(10-11)[1-210] STGB in hcp Ru; DFT-r2SCAN; nearest-neighbour Ru–Ru spacing (minimum) 2.53 angstrom